DFT results

N on O's site near the interface of SiO2 on Si(001) (1.3 Å from interface 2 in a-SiO2, coordinated by 2 Si) was studied in HSE06 (remark: one site in one model; one charge is only metastable; includes a wider rearrangement of the stack; this method missed its lab check), where its +1/0 CTL with respect to the VBM of Si equals -0.36 eV, its EC − Et (+1/0, Si) equals 1.48 eV, its Fermi level above the amorphous SiO2 VBM at which charge states +1 and 0 have equal formation energy equals 3.48 eV, its CTL (+1/0) depth below the a-SiO2 CBM equals 3.99 eV, its 0/-1 CTL with respect to the VBM of Si equals -0.26 eV and its EC − Et (0/-1, Si) equals 1.38 eV. an O vacancy with added S near the HfO2/Si(001) interface (a-HfO2, 0.3 Å from interface 1 = upper Si(001) surface in contact with HfO2) was studied in HSE06 (remark: one site in one model; a metastable level; this method missed its lab check), where its +1/0 CTL with respect to the VBM of Si equals 0.15 eV.